Calculated properties

AlTaB [Cmcm], (001) slab, 7.7-Å-thick slab by LDA => DOS within ~0.2 eV of E_F 0.399 states/eV per atom
CdMgS2 [Pmmn], (010) slab, 13.2-Å-thick slab by HSE06 => calculated bandgap energy 2.20 eV
CoIr2V [P4/mmm], neutral Ir-site vacancy, relative to the pure elements, supercell of 32 atoms by r2SCAN+SOC => defect formation energy 3.10 eV
uranyl metaborate [C2/c], 2D form, 1-layer by MACE-MPA-0+D3(BJ) (machine-learned potential) => ΔE_f -2.78 eV/atom